Compound & Symmetry & Functional & Result \\
\hline
AlGeTe$_3$ & P-31m & r2SCAN+rVV10 & rms displacement along one axis at 0 K (Al) 0.059 Å; rms displacement along one axis at 0 K (Ge) 0.043 Å; rms displacement along one axis at 0 K (Te) 0.041 Å \\
Sr5(AsO4)3F & P63/m & DFT-r2SCAN & rms displacement along one axis at 0 K (Sr) 0.042 Å; rms displacement along one axis at 0 K (As) 0.036 Å; rms displacement along one axis at 0 K (O) 0.065 Å; rms displacement along one axis at 0 K (F) 0.074 Å \\